Calculated properties

When a boron interstitial defect in low quartz (O2Si) (charge +2, spin 1/2, about C1 symmetry, nucleus: O with 1 B at 1.52 Å and 2 Si at 1.70 to 1.75 Å, 1.52 Å from the atom with the most spin) is calculated with DD-PBE0 on HSE06 geometries (remark: this charge is never the stable one), the ¹⁷O A_iso is -46.3 MHz, the anisotropic ¹⁷O hyperfine coupling constant b (A∥ = a + 2b) is -8.28 MHz, the ¹⁷O C_Q is 6.59 MHz and the Voronoi atomic spin population ρ is 0.052 electrons.

We ran PBEsol on HSE06 geometries on a carbon dopant on an oxygen site in monoclinic O2Zr (charge +3, spin 1/2, on the O site with 3 Zr at a mean 2.09 Å, about C1 symmetry, nucleus: O with 1 C at 1.38 Å and 2 Zr at 2.21 to 2.23 Å, 1.38 Å from the atom with the most spin) and found that its ¹⁷O A_iso is -4.17 MHz, its anisotropic ¹⁷O hyperfine coupling constant b (A∥ = a + 2b) is -18.1 MHz, its ¹⁷O C_Q is -6.64 MHz and its Voronoi atomic spin population ρ is 0.111 electrons.

When a nitrogen interstitial defect next to a nitrogen interstitial defect in monoclinic HfO2 (space group #14) (charge -1, spin 1/2, about Ci symmetry, nucleus: O with 3 Hf at 2.06 to 2.11 Å and 1 N at 2.34 Å, 2.34 Å from the atom with the most spin, mean of 2 alike) is calculated with r²SCAN on HSE06 geometries (remark: in a test radical the isotropic part was over 25% off the all-electron value), the ¹⁷O A_iso is -7.71 MHz and the anisotropic ¹⁷O hyperfine coupling constant b (A∥ = a + 2b) is -4.30 MHz.

We ran HSE06 on an aluminum vacancy defect in α-Al2O3 (charge -1, spin 1, about C1 symmetry, nucleus: O with 3 Al at 1.87 to 1.94 Å, with the most spin, mean of 2 alike) and found that its ¹⁷O A_iso is -26.1 MHz, its anisotropic ¹⁷O hyperfine coupling constant b (A∥ = a + 2b) is -61.3 MHz, its ¹⁷O C_Q is -13.1 MHz, its η_EFG is 0.22, its Voronoi atomic spin population ρ is 0.789 electrons and its PAW-sphere s spin population of the atom is 0.012 electrons.